{"formula": "GeAsSe", "sg": "Pnna", "case": "Nᵢ", "xc": "DD-RSH-CAM", "remark": "a lower state may be missing; a charge may not be stable; a further charge may be stable; this method missed its lab check", "highest stable charge [e]": 1}
{"formula": "h-BN", "case": "Taᵢ", "xc": "HSE06", "remark": "a lower state may be missing; this method missed its lab check", "highest stable charge [e]": 2, "lowest stable charge [e]": -1}
{"formula": "2H-WSe2", "sg": "P63/mmc", "case": "interstitial Mn", "xc": "DD-RSH-CAM", "remark": "a lower state may be missing; a further charge may be stable; this method missed its lab check", "highest stable charge [e]": 2, "lowest stable charge [e]": 0.00}
{"formula": "Pb2ZrTiO6", "sg": "R3m", "case": "Mo on Zr's site", "xc": "r²SCAN with HSE06 band edges", "remark": "a further charge may be stable", "highest stable charge [e]": 2, "lowest stable charge [e]": -1}
{"formula": "alpha-SnO", "case": "Clᵢ", "xc": "HSE06", "remark": "a lower state may be missing; this method missed its lab check", "highest stable charge [e]": 1, "lowest stable charge [e]": 0.00}
{"formula": "MgZnO2", "sg": "Pmc21", "case": "Sc on Mg's site, an ordered alloy", "xc": "DD-RSH-CAM", "remark": "a further charge may be stable; this method missed its lab check", "highest stable charge [e]": 1, "lowest stable charge [e]": 0.00}
{"formula": "In₄AsP₃", "sg": "P-43m", "case": "Naᵢ, an ordered alloy", "xc": "HSE06", "remark": "a lower state may be missing; this method missed its lab check", "highest stable charge [e]": 1, "lowest stable charge [e]": 0.00}
{"formula": "As2Se3", "sg": "C2/m", "case": "interstitial H", "xc": "r²SCAN+rVV10 with HSE06 band edges", "remark": "a lower state may be missing; this method missed its lab check", "highest stable charge [e]": 1, "lowest stable charge [e]": -1}
{"formula": "c-BP", "case": "Ge_P", "xc": "r²SCAN with HSE06 band edges", "remark": "this method missed its lab check", "highest stable charge [e]": 0.00, "lowest stable charge [e]": -1}
{"formula": "cubic BAs", "sg": "F-43m", "case": "Cr_B", "xc": "r²SCAN with HSE06 band edges", "remark": "a further charge may be stable; this method missed its lab check", "highest stable charge [e]": 1}
{"formula": "monoclinic ZrO2", "sg": "P21/c", "case": "Rh on Zr's site", "xc": "HSE06", "remark": "the carriers may be the host's own; a charge may not be stable", "highest stable charge [e]": 3}
{"formula": "sapphire (Al₂O₃)", "case": "Si_O", "xc": "r²SCAN with HSE06 band edges", "remark": "a further charge may be stable", "highest stable charge [e]": 6, "lowest stable charge [e]": -2}
{"formula": "In_Ge in a puckered GeSe single layer without substrate", "xc": "dielectric-dependent range-separated hybrid r²SCAN", "highest stable charge [e]": 1, "lowest stable charge [e]": -1}
{"formula": "zinc-blende GaP", "case": "Clᵢ", "xc": "DD-RSH-CAM", "remark": "a lower state may be missing; this method missed its lab check", "highest stable charge [e]": 1, "lowest stable charge [e]": -1}
{"formula": "zinc-blende AlP", "case": "Cᵢ", "xc": "DD-RSH-CAM", "remark": "a lower state may be missing; this method missed its lab check", "highest stable charge [e]": 2}
{"formula": "zinc-blende ZnSe", "sg": "F-43m", "case": "Br_Se", "xc": "HSE06", "remark": "this method missed its lab check", "highest stable charge [e]": 1, "lowest stable charge [e]": 0.00}
{"formula": "Sn on Mo's site beside a vacancy of S in free-standing monolayer 2H-MoS2", "xc": "dielectric-dependent range-separated hybrid r²SCAN", "highest stable charge [e]": 1, "lowest stable charge [e]": -2}
{"formula": "zinc-blende GaAs", "sg": "F-43m", "case": "Clᵢ", "xc": "r²SCAN with HSE06 band edges", "remark": "a lower state may be missing", "highest stable charge [e]": 1, "lowest stable charge [e]": -1}
{"formula": "diamond cubic Si", "sg": "Fd-3m", "case": "Ag on Si's site", "xc": "DD-RSH-CAM", "highest stable charge [e]": 1, "lowest stable charge [e]": -1}
{"formula": "β-MoSi₂", "sg": "P6₂22", "case": "Coᵢ", "xc": "HSE06", "remark": "a lower state may be missing; this method missed its lab check", "highest stable charge [e]": 0.00, "lowest stable charge [e]": -1}
{"formula": "CdI2-type HfS₂", "case": "Sn_S", "xc": "HSE06", "remark": "a further charge may be stable", "highest stable charge [e]": 4}
{"formula": "α-BeO", "case": "Ga_Be", "xc": "HSE06", "remark": "this method missed its lab check", "highest stable charge [e]": 1, "lowest stable charge [e]": -3}
{"formula": "rhombohedral YOF", "sg": "R-3m", "case": "interstitial As", "xc": "r²SCAN with HSE06 band edges", "remark": "a lower state may be missing; the guest may have taken a host atom's site; a further charge may be stable", "highest stable charge [e]": 5, "lowest stable charge [e]": -3}
{"formula": "Dy2O3", "sg": "Ia-3", "case": "P on O's site", "xc": "HSE06", "remark": "a further charge may be stable; not checked against measurements", "highest stable charge [e]": 5, "lowest stable charge [e]": -1}